Simulation summary

[r2SCAN] ruthenium(IV) oxide (P4_2/mnm), (100) slab, 6.7-Å-thick slab: work function Φ = 5.78 eV; vs experiment: RuO2 (P42/mnm): work function 4.95 eV (uniformly oxidised above 600 C)
[r2SCAN] Ba3Ge2Si2 (Immm), As substituting for Si, 1 in 10: electronic density of states near the Fermi level (within about 0.4 eV) = 0.486 states/eV per atom
[r2SCAN] In3GaP4 (I-42m), (100) slab, 8.7-Å-thick slab: surface energy σ = 1.08 J/m²
[HSE06] V3Mo2Ru (P4/mmm): electronic density of states near the Fermi level (within about 0.2 eV) = 0.505 states/eV per atom
[r2SCAN] SrTiVO5 (C2/c), neutral O monovacancy (site 3 of 3), cell size N_atoms = 32: mean outward NN displacement Δr around the defect = 0.335 Å, largest atomic shift in the host crystal = 0.347 Å
[LDA] shortite Na2Ca2C3O9, Ge incorporated on the C sublattice (site 1 of 2), substitution level 1/6 (remark: doubtful: it includes the strain energy of another functional's geometry): substitution energy E_sub = 1.76 eV
[HSE06+D3(BJ)] GeSbTe (Pnna), sheet, 1 layer: ionization energy = 5.46 eV
[r2SCAN+SOC] Sr2Ag (I4/mcm), (101) slab, 10.5-Å-thick slab: work function Φ = 2.56 eV
[HSE06] NbVO5 (Pnma), Bi incorporated on the Nb sublattice, substitution level 1/4: theoretical widest gap in the density of states around EF = 2.969 eV, theoretical gap between the highest occupied and lowest unoccupied levels = 2.969 eV
[PET-OMAD-S+D3(BJ) (machine-learned potential)] Hf2SSe3 (Pmn2_1), atomically thin sheet, 2-layer: cleavage energy Ecl = 0.68 J/m²
[HISS+SOC] BaAgBi (P4/nmm), (100) slab, 7.5-Å-thick slab: electron affinity χ = 2.98 eV
[AM05] Zr2S3 (C2/m), neutral Zr monovacancy (site 3 of 3), sulfur-rich, 30 atoms/cell (remark: doubtful: it includes the strain energy of another functional's geometry): formation energy E_f = -0.90 eV
[HSE03] L21 MnFe2Si, In incorporated on the Si sublattice, substitution level 1/8 (remark: doubtful: the result may owe much to the strain of another method's geometry): electronic density of states near the Fermi level (within about 0.4 eV) = 0.513 states/eV per atom, spin polarization near the Fermi level = -43.73 %, total magnetic moment per cell = 65.66 μB, highest spin moment of any atom = 3.432 μB
[r2SCAN] La5Ir2Zn5 (C2/m), (100) slab, 5.7-Å-thick slab: average nearest-neighbor distance ⟨dNN⟩ = 2.629 Å, film thickness t from the outermost nuclear positions = 4.702 Å, shortest interatomic contact = 2.502 Å
[HSE06] Cu2PSe4 (I-42m), S incorporated on the Se sublattice, substitution level 1/20 (remark: doubtful: it includes the strain energy of another functional's geometry): substitution energy E_sub = -0.18 eV
[HSE06] MgTi2Pt2 (P4/mbm), neutral Mg-on-Ti antisite, cell size N_atoms = 30: electronic density of states near the Fermi level (within about 0.4 eV) = 0.465 states/eV per atom
[HSE06] CrIr5 (Cmmm), (010) surface, 22.7 Å film: theoretical bandgap = 0.00 eV
[MACE-MPA-0 (machine-learned potential)] Ti3MoSi4 (Cmc21), neutral Ti-on-Mo antisite, 32-atom cell, from the pure elements: formation energy E_f = -0.97 eV
[optPBE-vdW] Pt2PdNi6 (P4_2/mnm), (100) slab, 15.3-Å-thick slab (remark: doubtful: it includes the strain energy of another functional's geometry): surface energy σ = 2.22 J/m²
[r2SCAN] Ca5Pd2Ge (Fmmm), neutral Ca-on-Pd antisite (site 2 of 2), 32-atom cell: mean outward NN displacement Δr around the defect = 0.223 Å, largest atomic shift in the host crystal = 0.380 Å
[HSE06] LaNbPO (P4/nmm), (100) slab, 10.0-Å-thick slab: electronic density of states near the Fermi level (within about 0.2 eV) = 0.278 states/eV per atom
[HSE06] Pt3Ag2 (P1), Li incorporated on the Ag sublattice (site 3 of 4), substitution level 1/12 (remark: doubtful: it includes the strain energy of another functional's geometry): substitution energy E_sub = -1.33 eV
[SOGGA] Sr3Pt7Zn2 (C2/m), neutral Pt-on-Zn antisite, 48-atom cell: electronic density of states near the Fermi level (within about 0.4 eV) = 0.511 states/eV per atom
[HSE06+D3(BJ)] HgMnF6 (C2/m) (remark: doubtful: the cells may be in different spin or electronic states, so their differences needn't come from the stated change): theoretical bandgap = 4.40 eV